Simulation summary

aqueous cleavage of the Si-Si bond of SiF-Si across the dimer of a nine-atom cage cut from Si(100) and capped with H (a cluster model of silicon) by F⁻, 3 further explicit waters, etchant at 1 mol/L, associative path by ωB97M-V/C-PCM//B3LYP-D4 (remark: this method missed its lab check) -> activation free energy at 25 °C (largest rise from the reactants or any earlier minimum) 31.2 kJ/mol, log10 of the per-bond transition state theory rate in s⁻¹ at 25 °C in 1 M etchant 7.3
m-ZrO2, zirconium-site titanium neighboring a vacant oxygen site, charge -1, spin 1/2, on the O site with 3 Zr at a mean 2.09 Å, about C1 symmetry, nucleus: Zr with 6 O at 2.04 to 2.29 Å, 3.85 Å from the atom with the most spin by r2SCAN on HSE06 geometries -> Voronoi spin population of the atom -0.126 electrons
zinc blende GaAs, rhodium interstitial defect, net spin 2 μB at charge +1 and 1 μB at charge 0 by HISS (remark: from an extrapolated curve; such barriers missed their lab check, and real ones can be far lower) -> hole capture barrier Eb (classical, CCD, initial charge state q = 0) 0.62 eV
gaseous CFI2, name: fluorodiiodomethyl radical by binary-encounter-Bethe (BEB) theory on G0W0 levels//ωB97X-D3(BJ) (remark: not checked against measurements) -> total electron ionization cross section at 70 eV 13.2 Å², total electron ionization cross section at 100 eV 12.5 Å², total electron ionization cross section at 200 eV 9.53 Å², total electron ionization cross section at 500 eV 5.45 Å², total electron ionization cross section at 1000 eV 3.27 Å²
the reaction Co(CO)4* → Co(CO)3* + CO* on Al/Co-terminated CoAl(110) precovered with 4.4 H per nm², 0.91 nm² cell by r2SCAN+rVV10//rev-vdW-DF2 (remark: the same calculation in rev-vdW-DF2 missed its lab check on clean surfaces' barriers; the slab's lower magnetic state isn't used) -> transition-state level on the energy profile, with the gas-phase reactant as zero -3.89 eV
amorphous oxide with a metal composition of In:Ga:Zn = 4:1:1, In atom (bonded to 6 O; 3.53 Å from the defect) at an O vacancy (charge 0; the missing O was bonded to 2 In and 1 Ga; nearest metals Ga at 1.6 Å, In at 1.8 Å, In at 2.5 Å, In at 3.3 Å and In at 3.5 Å) by LAK on r2SCAN geometries (remark: such values missed their lab check, which had only other elements; a learned potential made the glass) -> ¹¹⁵In C_Q 60 MHz
Al vacancy near the heterointerface of Al0.25Ga0.75N grown pseudomorphically on GaN(0001), 1.0 Å into the Al0.25Ga0.75N from interface 2, the N face, (000-1), of GaN against Al0.25Ga0.75N, at a site bonded to 4 N by HSE (remark: one site in one model; a metastable level; the defect moves or rebonds away from this site; a broken-symmetry spin state; this method missed its lab check) -> thermodynamic charge transition level ε(+2/+1) referenced to the GaN valence band maximum 0.94 eV, E_CBM(GaN) − ε(+2/+1) 2.27 eV, thermodynamic charge transition level ε(+2/+1) referenced to the Al0.25Ga0.75N valence band maximum 1.16 eV, E_CBM(Al0.25Ga0.75N) − ε(+2/+1) 2.56 eV
bare β-Si3N4(0001), band of the symmetric C-H stretch of CH3 bonded to Si (one mode per cell) at the reacting site after the step SiMe3(NMe2) → SiMe3* + NMe2*, 1.5 nm² cell by rev-vdW-DF2 (remark: such values missed their lab check in r2SCAN+rVV10; the product may have lower forms) -> harmonic frequency 2940 cm^-1